Calculated properties

| compound | case | method | remark | result |
|---|---|---|---|---|
| Al substituting for Ru at the Σ7 (321)[-111] symmetric tilt grain boundary in CsCl-type RuAl | replacing Ru at a distance of 2.1 Å from the grain-boundary plane, 1.00 nm² per antisite atom | DFT-r2SCAN | not checked against measurements | segregation energy relative to a substitutional site in bulk RuAl (negative = favorable segregation) -0.49 eV |
| amorphous In-Ga-Zn-O (In:Ga:Zn = 3:1:1) | O atom (bonded to 2 In and 2 Zn; to 2 In and 1 Zn without the defect; 2.79 Å from the defect) at interstitial H (charge -1; as H on metal; nearest metals Zn at 1.7 Å, In at 1.9 Å, Zn at 2.3 Å, In at 2.7 Å and In at 3.3 Å) | HSE06 on r2SCAN geometries | such values missed their lab check; a learned potential made the glass; usually not the lowest form at this charge; includes a lasting rearrangement of the glass | ¹⁷O QCC (C_Q) 3.03 MHz |
| HI on the 2×1 reconstructed Si(100) surface terminated by one Cl per dimer atom | molecular adsorbate, areal density 0.85 nm⁻² | rev-vdW-DF2//r2SCAN+rVV10 | not checked against measurements | E_ads (negative for stable adsorption) -0.15 eV |
| F_O defect in amorphous InGaZnO4 | fourfold O site in the pristine host, with Zn at 1.91 Å and In at 2.16, 2.16 and 2.29 Å | DFT-r2SCAN | a learned potential made the glass; not checked against measurements; one site in one model | O vacancy filling energy relative to ½F2 (q = 0 empty, q = +1 filled, EF at the CBM, negative if exothermic) -4.81 eV; O vacancy filling energy relative to ½F2 (q = +2 empty, q = +1 filled, EF at the CBM, negative if exothermic) -5.32 eV |
| polar orthorhombic (Pca21) HfO2 with Sc on 6.25% of the cation sites and compensating vacancies on 1.56% of the O sites | (001) film at -3% biaxial strain, one quasi-random Hf30Sc2O63 cell | DFT (LDA) | not checked against measurements | a 5.019 angstrom; lattice parameter b 4.827 angstrom; c lattice parameter 5.119 angstrom |
| magnesium oxide | complex of a Na dopant on a Mg site and a N dopant on an O site, charge +3, C1 symmetry, local vibrational mode: the highest of 3 | RPBE at r2SCAN's lattice | its lab check passed, but had no case like this | harmonic wavenumber ν̃ 937 cm-1 |
| the gas-phase reaction MgCl(NiPr2) → MgCl + NiPr2 | - | a collision-limit estimate on r2SCAN-D4//PBE0-D3(BJ) | not checked against measurements | upper limit of log10 k∞ (k∞ in s⁻¹) at 200 °C -11.7; upper limit of log10 k∞ (k∞ in s⁻¹) at 300 °C -6.4; upper limit of log10 k∞ (k∞ in s⁻¹) at 400 °C -2.7 |
| OH-terminated SiO2(101) (α-cristobalite, single silanols, 4.9 OH nm⁻²) | etch step (*O)3SiH + H2O(g) → (*O)3Si(OH) + H2(g) (H2O replacing H), computational cell spanning 1.63 nm² in the surface plane | rev-vdW-DF2//r2SCAN+rVV10 | r2SCAN+rVV10 missed its lab check on barriers | intrinsic activation barrier (referenced to the adsorbed reactants) 1.78 eV; transition-state energy minus the sum of the isolated reactant energies 1.11 eV; reverse activation barrier with respect to the adsorbed final state 2.26 eV |
| antipolar orthorhombic (Pbca) Hf0.5Zr0.5O2 with Ti on 6.25% of the cation sites | clamped to the polar phase's (001) plane at -3% biaxial strain, in its own lowest orientation, one quasi-random Hf15Zr15Ti2O64 cell | DFT-r2SCAN | not checked against measurements | smallest pseudocubic lattice constant 4.880 angstrom; second-longest pseudocubic lattice parameter 5.107 angstrom; longest pseudocubic lattice constant 5.270 angstrom |
| formation of the VH⁺/H⁻ ion pair in electron collisions with free VH2 molecules | - | B2GP-PLYP-D3(BJ)//ωB97X-D3(BJ) | not checked against measurements | 0 K thermochemical threshold energy 8.82 eV |
| dissociative electron attachment to gas-phase Ni(CO)2(THF) yielding Ni(CO)2⁻ and tetrahydrofuran | thf: tetrahydrofuran | ωB97M-V//ωB97X-D3(BJ) | not checked against measurements; the double hybrid and the other functionals disagree | 0 K thermochemical threshold energy 0.26 eV |
| clean ruthenium (0001) surface | ordered monolayer of the phosphonic acid C12H24F3O3P (R-PO(OH)2 → RPO3H* + ½ H2, R = 12,12,12-trifluorododecyl), 3.97 × 10¹⁴ molecules/cm², 1 per cell | optB88-vdW on rev-vdW-DF2 geometries | not checked against measurements; noisy by about 0.05 eV | bare-substrate work function 5.32 eV |
| free pair of neutral beryllium and platinum atoms | lowest electronic state found, relative to the separated-atom limit | scalar-relativistic LDA | not checked against measurements | E_int at R = 0.45 Å 680.2 eV; E_int at R = 0.5 Å 496.0 eV; E_int at R = 0.6 Å 278.1 eV |
| CH3C(CH2)N(ads) → CH3C(CH)N(ads) + H(ads) on the Mo(110) surface | - | harmonic transition-state theory on optB88-vdW//rev-vdW-DF2 | the same calculation in rev-vdW-DF2 missed its lab check on barriers | log10 of the forward rate constant in s⁻¹ at 200 °C 9.1; log10 of the forward rate constant in s⁻¹ at 300 °C 9.8; log10 of the forward rate constant in s⁻¹ at 400 °C 10.4; log10 of the reverse rate constant in s⁻¹ at 300 °C, per site at unit coverages 5.2 |
| wurtzite Al0.83Sc0.17N with Gd on 12.5% of the cation sites | stress-free, one quasi-random Al34Sc8Gd6N48 cell, lowest unconstrained path found for polarization reversal in 48 formula units | r2SCAN+rVV10 | 4f levels left out | V/N_cation at the transition state 24.14 Å3; c/a ratio at the saddle point 1.574; calculated VBM–CBM gap (at the transition state) 3.1 eV |
| decomposition of adsorbed TiF4 to adsorbed TiF3 and adsorbed F on silicon-terminated C54 TiSi2(111) with 17.6 preadsorbed titanium atoms per square nanometer | 1.36 nm² of surface per periodic cell | harmonic transition-state theory on optB88-vdW//rev-vdW-DF2 | the same calculation in rev-vdW-DF2 missed its lab check on clean surfaces' barriers; the program warned about an electronic state; the saddle has no imaginary mode on a rigid slab; may be too fast, as any rise to the separated fragments isn't counted | log10 of the forward rate constant in s⁻¹ at 200 °C 11.7; log10 of the forward rate constant in s⁻¹ at 300 °C 11.9; log10 of the forward rate constant in s⁻¹ at 400 °C 12.0 |